Crystal, Space group, Theory, Remark, Net moment [μB per atom]
Ho2Lu4O9, "Cm, monoclinic", r2SCAN, 4f moments left out, 0.0
AuInPb, P42/mmc, r2SCAN, -, 0.0
Na3AlP2, Ibam, HSE06, -, 0.0
CsRb3Hg2F4, "P4mm, tetragonal", r2SCAN, -, 0.0
Mg2ZnN2, "R-3m, rhombohedral", r2SCAN, -, 0.0
RbKIF2, "I4/mmm, tetragonal", r2SCAN, -, 0.0
LaOsIrP, P4/nmm, r2SCAN, -, 0.0
elpasolite-type K2NaGaF6, "Fm-3m, cubic", r2SCAN+rVV10, -, 0.0